Computed values

formula & space group & case & functional & remark & result \\
\hline
V2Co3Pt & C2 & - & DFT-PBEsol & - & density of states within about 0.2 eV of the Fermi energy 1.326 states/eV per atom; near-E_F spin polarization -33.16 %; largest on-site spin moment 0.800 μB \\
Ni2FeCo & I-4m2 & - & DFT-r2SCAN & - & density of states within about 0.2 eV of the Fermi energy 0.796 states/eV per atom; mean Fermi velocity ⟨v_F⟩ 3.191 10⁵ m/s; near-E_F spin polarization -66.76 %; largest on-site spin moment 3.005 μB; M_orb for the most magnetic atomic species 0.049 μB \\
TaRuCoGa & F-43m & +1% biaxial strain in the (111) plane & LDA (VWN) & - & density of states within about 0.2 eV of the Fermi energy 0.701 states/eV per atom; mean Fermi velocity ⟨v_F⟩ 2.510 10⁵ m/s; near-E_F spin polarization 24.89 %; largest on-site spin moment 0.607 μB \\
Ti3Ir3Ge2Si & P-62m & - & DFT-r2SCAN & doubtful: the average over energy may be far from the value at the Fermi level itself, and can even change the other way & density of states within about 0.2 eV of the Fermi energy 0.670 states/eV per atom \\
ZrPtAu7 & Imm2 & - & DFT-r2SCAN & - & density of states within about 0.2 eV of the Fermi energy 0.500 states/eV per atom; Voigt–Reuss–Hill shear modulus 18.19 GPa; Young's modulus E in the Hill approximation 52.47 GPa; ν_H 0.442; polycrystalline longitudinal sound velocity 3.182 km/s; v_t (polycrystal) 1.024 km/s \\
Cr2Os & Fd-3m & - & DFT-HSE06 & - & density of states within about 0.2 eV of the Fermi energy 0.588 states/eV per atom \\
IrRu7 & Fm-3m & +1.5% shear strain between [110] and [001] & DFT-PBEsol & - & density of states within about 0.2 eV of the Fermi energy 0.980 states/eV per atom; energy relative to the unstrained structure 2.654 meV atom⁻¹; shear stress τ 4.170 GPa \\
Pb2Cd3SeTe4 & I4mm & - & r²SCAN-L & - & density of states within about 0.2 eV of the Fermi energy 0.208 states/eV per atom \\